Calculated properties

Ru2GaAl (Fm-3m)
functional: HSE
density of states within about 0.2 eV of the Fermi level: 0.643 states/eV per atom
mean Fermi velocity: 6.238 10⁵ m/s

RbKLi2Se2 (P4mm)
functional: GGA-PBEsol
static permittivity: 8.6

In3Ga3N2P2As2 (P1)
functional: r²SCAN
energy of formation: -0.22 eV/atom

In2SnF4 (I4/mmm)
functional: vdW-DF-cx
volume: 18.8 Å³/atom

Cs2SrZn2Se3S (Cm)
functional: r²SCAN
mean electron mass: 0.29 m_e

Mg2SeTe (R-3m), uniaxial strain ε = +1% along [1-100]
functional: r²SCAN
remark: without LO-TO splitting
top optical phonon: 306 cm-1

Ca2HfZrSbP3 (Pm), ε_biax = +1% in the (001) plane, all other strains zero
functional: r²SCAN
lowest optical phonon at the zone centre (negative if imaginary): 73.73 cm⁻¹

Li5NBr2 (Immm)
functional: DFT-LDA
lowest optical phonon at the zone centre (negative if imaginary): 85.07 cm⁻¹
mean electronic relative permittivity: 3.889
long-wavelength refractive index (mean over directions): 1.972

Cd2HgZnTeSe2S (Pm)
functional: Stillinger-Weber (force field)
transverse speed of sound in a polycrystal: 2.076 km/s
elastic Debye temperature: 229.9 K

MgCa3O4 (Pmmm)
functional: HSE06+BSE
binding energy of the lowest direct exciton: 0.644 eV
energy of the lowest bright exciton: 5.064 eV
refractive index at 589 nm with excitons: 1.919

Ba2NaO3 (Immm)
functional: r²SCAN
volume: 18.5 Å³/atom

Al3BP3Sb (P3m1), at 4 gigapascals
functional: HSE
remark: without LO-TO splitting
top optical phonon: 609 cm-1

RaPbTeO6 (P312)
functional: GGA-PBEsol
remark: without LO-TO splitting
top optical phonon: 642 cm-1

Nb3Pd (Pm-3n)
functional: r²SCAN
density of states within about 0.4 eV of the Fermi level: 1.063 states/eV per atom
shear modulus (Hill average): 76.85 GPa
Young's modulus (Hill average): 204.0 GPa
elastic constant C11: 359.6 GPa
elastic constant C12: 115.8 GPa
elastic constant C44: 55.94 GPa

ScIn2AlN4 (R3m)
functional: r²SCAN
mean electron mass: 0.43 m_e

LaSc3S4 (Pm-3m), (001) biaxial strain, ε = -0.75%
functional: GGA-PBEsol
volume: 19.1 Å³/atom